Computed values

beta-WB, (010) facet by DFT (r2SCAN) -> work function φ 4.6 eV
SbTeSe3 (P2_1/m), (113) facet by r²SCAN+rVV10 -> work function φ 5.0 eV
rutile-type IrO2, (101) facet by DFT (r2SCAN) -> work function φ 5.3 eV
FeSi-type RhSi, (100) facet by DFT (r2SCAN) -> work function φ 4.5 eV
ZrNiIr (Imma), (121) facet, no spin by DFT (r2SCAN) -> work function φ 4.3 eV
AcHf2N3 (Immm), (103) facet by DFT (r2SCAN) -> work function φ 2.8 eV
Ti3Nb2C4 (C2/m), (001) facet by DFT (r2SCAN) -> work function φ 3.4 eV
Ti3SiC2 (P63/mmc), (10-12) surface by DFT (r2SCAN) -> work function φ 3.5 eV; vs measured: Ti3SiC2 (P63/mmc): work function = 5.07 eV
Tb4Se5 (I4/m), (001) facet by DFT (r2SCAN) -> work function φ 3.0 eV
MnSb3 (Im-3), (111) surface by DFT (r2SCAN) -> work function φ 4.4 eV
BaMg4Si2 (Cmmm), (151) facet by DFT (r2SCAN) -> work function φ 3.3 eV
TaNbB (Cmcm), (021) facet by r²SCAN+rVV10 -> work function φ 4.3 eV
Zr6ON (P-31c), (11-23) facet by DFT (r2SCAN) -> work function φ 3.3 eV
Mn4Al11 (P-1), (010) facet by DFT (r2SCAN) -> work function φ 4.3 eV
Ti3V2Ge3 (P63/mcm), (10-12) surface by DFT (r2SCAN) -> work function φ 4.3 eV
Ca2LaIr (Pnma), (031) surface by r²SCAN+rVV10 -> work function φ 2.8 eV
HgSn2As2 (R-3m), (10-14) facet by r²SCAN+rVV10 -> work function φ 4.7 eV
EuIrSi3 (I4mm), (100) facet by DFT (r2SCAN) -> work function φ 4.0 eV
Tb3Ga8 (Immm), (114) facet by DFT (r2SCAN) -> work function φ 4.0 eV
CsCl-type ScIr, (211) facet by DFT (r2SCAN) -> work function φ 3.5 eV
Er2Fe3Al (R-3m), (02-21) facet by DFT (r2SCAN) -> work function φ 3.6 eV
In (I4/mmm), (103) facet by DFT (r2SCAN) -> work function φ 4.0 eV; vs measured: In (I4/mmm): work function = 4.09 eV (polycrystal, photoelectric effect)
DyFe2Al (P-3m1), (10-10) facet by DFT (r2SCAN) -> work function φ 3.4 eV
ZrRhCu (P4/nmm), (110) facet by DFT (r2SCAN) -> work function φ 4.1 eV
fcc Cu, (111) facet by r²SCAN+rVV10 -> work function φ 5.0 eV; vs measured: work function = 4.86 eV (single crystal, (111) face, photoelectric)
Ca2Zn7Ga (Amm2), (110) surface by DFT (r2SCAN) -> work function φ 4.0 eV
V5Al2C3 (R-3m), (01-12) surface by DFT (r2SCAN) -> work function φ 4.3 eV
Y2NiP2 (P6_3/mmc), (11-28) facet, no spin by DFT (r2SCAN) -> work function φ 3.5 eV
WAl5 (P6_322), (10-10) facet by DFT (r2SCAN) -> work function φ 4.3 eV
Mn6FeRh (P4/mmm), (421) facet by DFT (r2SCAN) -> work function φ 4.1 eV
BaAg3Al5 (Cmcm), (112) facet by DFT (r2SCAN) -> work function φ 3.7 eV
Sr2Ni5Zn5 (Pmmm), (001) facet, no spin by DFT (r2SCAN) -> work function φ 2.8 eV